[r²SCAN on r²SCAN+rVV10 geometries] amorphous InGaZnO4 with 6.9 OH per nm², surface O atom (bonded to Ga, and to Si of the adsorbate; level with the adsorbate-free surface's top heavy atom) beside the adsorbed product of the step O-SiH3* + H2O → O-SiH2(OH)* + H2 (earlier: SiH3(NiPr2) binds at O-H and loses NiPr2 as HNiPr2), coverage 0.86 per nm² (remark: one small patch, and a learned potential made the glass; the surface is metastable, as it has a lower form; the product may have lower forms): ground-state QTAIM charge of O = -1.47 e, O Bader charge (core-hole state, incl. hole charge) = -0.83 e
[r²SCAN on r²SCAN+rVV10 geometries] α-cristobalite SiO2(101) with 4.9 single silanols per nm², surface O atom (bonded to Si, and to Hf of the adsorbate; 0.4 Å below the adsorbate-free surface's top heavy atom) beside the adsorbed product of the step Hf-O-H* + ZnEt2 → Hf-O-ZnEt* + C2H6 (earlier: HfCl4 binds at O-H and loses Cl as HCl, then H2O replaces the grafted group's Cl with OH, releasing HCl (three times)), coverage 0.61 per nm² (remark: the product may have lower forms): ground-state QTAIM charge of O = -1.45 e, O Bader charge (core-hole state, incl. hole charge) = -0.82 e
[r²SCAN on r²SCAN+rVV10 geometries] bare Ru(0001), O atom (bonded to O, and to 2 Ru of the surface) of intact adsorbed O2, coverage 0.99 per nm² (remark: at best metastable, as a reacted form is lower): ground-state QTAIM charge of O = -0.48 e, O Bader charge (core-hole state, incl. hole charge) = -0.39 e, Bader electrons gained by the adsorbate upon core-hole creation (overestimates the charge transfer) = 0.85
[r2SCAN meta-GGA] rutile tin dioxide (P4_2/mnm), nickel dopant on a tin site, charge 0, atom: O with 1 Ni at 1.93 Å and 2 Sn at 2.08 to 2.09 Å, 1.9 Å from the defect: O Bader charge q (ground state) = -1.12 e, O Bader charge variation ΔQ with respect to the perfect lattice = 0.17 e